DFT results

At the r²SCAN level, Zr diffusing by the vacancy mechanism in TiAl₃ in I4/mmm (on the Al sublattice, in a pair with one Al vacancy) (remark: not checked against measurements; the host rearranges differently round the pair and the lone vacancy) shows an Eb(solute–vacancy), with Eb > 0 for attraction of 0.78 eV.

According to PBEsol on r2SCAN geometries, the mean line of the regular Ti atoms inside the electrode in a stack of TiN(111)/a-HfO₂/TiN(111) stack with 5.2 extra O atoms per nm² (remark: one small model of the interface; the stack has a lower, rebuilt form) has a σ of the initial-state Ti 2p core-level shifts over atoms of 0.04 eV.

According to ωB97X-D3(BJ), gaseous B(CH2tBu)Cl2⁻ (doublet, anion of: dichloro(neopentyl)borane) has a Hirshfeld charge q(B) of -0.09 e, a Hirshfeld charge on the neopentyl ligand of -0.33 e, a Hirshfeld net atomic charge on each chlorine of -0.28 e, a Hirshfeld atomic spin population of boron of 0.61, a Hirshfeld spin population on the neopentyl ligand of 0.18 and an unpaired spin population on each chlorine from Hirshfeld analysis of 0.10.

According to scalar-relativistic r2SCAN, a pair of neutral Y and Hf atoms in vacuum (lowest state found, impact parameter b = 0, vs. Ecm) (remark: not checked against measurements) has a closest-approach distance at 300 eV of 0.934 Å, a closest-approach distance at 1000 eV of 0.692 Å and a closest-approach distance at 3000 eV of 0.512 Å.